DFT results

Calculations on GeSeS [P4/mbm, No. 127] with r2SCAN yield a formation enthalpy of 0.06 eV atom⁻¹.
With SCAN+rVV10, we obtain for CuFeBr2I2 [P1, No. 1] (remark: doubtful: it includes the strain energy of another functional's geometry) a formation enthalpy of -0.64 eV atom⁻¹.
With SevenNet-l3i5 (machine-learned potential), we obtain for ScMnGe [P-62m, No. 189] a formation enthalpy of -0.60 eV atom⁻¹.
With LDA, we obtain for CSi5 [P3m1, No. 156] (remark: doubtful: it includes the strain energy of another functional's geometry) a formation enthalpy of 0.27 eV atom⁻¹.
Calculations on BaCu2Ga5 [Immm, No. 71] with HSE06 yield a formation enthalpy of -0.30 eV atom⁻¹.
Calculations on Bi3SbS3 [P21/m] with TPSS (remark: doubtful: it includes the strain energy of another functional's geometry) yield a formation enthalpy of -0.22 eV atom⁻¹.
Calculations on Sr2SnPbO6 [C2/m, No. 12] with r2SCAN yield a formation enthalpy of -2.22 eV atom⁻¹.
With HSE06, we obtain for Rb2ZnSnTe4 [I-42m, No. 121] a formation enthalpy of -0.75 eV atom⁻¹.
Calculations on Nb2IrGe2 [P4/mbm] with BEEF-vdW yield a formation enthalpy of -0.31 eV atom⁻¹.
Calculations on HfIrSn [F-43m, No. 216] with HSE06 (remark: doubtful: it includes the strain energy of another functional's geometry) yield a formation enthalpy of -0.86 eV atom⁻¹.
With vdW-DF-cx, we obtain for ScZnBi [I4/mmm, No. 139] (remark: doubtful: it includes the strain energy of another functional's geometry) a formation enthalpy of -0.33 eV atom⁻¹.
With HSE06, we obtain for IrSe2 [P42/mnm] (remark: doubtful: it includes the strain energy of another functional's geometry) a formation enthalpy of -0.10 eV atom⁻¹.
With r2SCAN+D3(BJ), we obtain for CH7P7Se4 [Pc, No. 7] a formation enthalpy of 0.12 eV atom⁻¹.
Calculations on ordered MoSSe0.5Te0.5 [P21/m, No. 11] with AM05 (remark: doubtful: it includes the strain energy of another functional's geometry) yield a formation enthalpy of -0.70 eV atom⁻¹.
With PBEsol, we obtain for WCoNi6 [P4/mmm, No. 123] a formation enthalpy of -0.01 eV atom⁻¹.
With MACE-MPA-0 (machine-learned potential), we obtain for MgLaNi2Al2 [P-3m1, No. 164] a formation enthalpy of -0.43 eV atom⁻¹.
With HSE06, we obtain for TaMo2O8 [P-3m1] (remark: doubtful: it includes the strain energy of another functional's geometry) a formation enthalpy of -2.19 eV atom⁻¹.
Calculations on ZrW2S4Se2 [P-3m1, No. 164] with r2SCAN+rVV10 yield a formation enthalpy of -0.88 eV atom⁻¹.
With SevenNet-0 (machine-learned potential), we obtain for ordered CdSe0.25S0.75 [Cmmm, No. 65] a formation enthalpy of -0.50 eV atom⁻¹.
Calculations on ordered Cs2Cd0.5Zn0.5Si [C2/m, No. 12] with PBEsol+D3(BJ) (remark: doubtful: it includes the strain energy of another functional's geometry) yield a formation enthalpy of -0.05 eV atom⁻¹.
Calculations on ordered GaAlTe2.5Se0.5 [P1, No. 1] with PET-OMat-S (machine-learned potential) yield a formation enthalpy of -0.44 eV atom⁻¹.
With WC, we obtain for LaCuF4 [P4/mmm, No. 123] a formation enthalpy of -2.89 eV atom⁻¹.
With LDA, we obtain for Y3Sc3C2 [C2/m, No. 12] (61% unlike-species pairs, C2/m ordering) (remark: doubtful: it includes the strain energy of another functional's geometry) a formation enthalpy of -0.21 eV atom⁻¹.
With LDA, we obtain for KNi2S2 [I4/mmm, No. 139] a formation enthalpy of -0.77 eV atom⁻¹.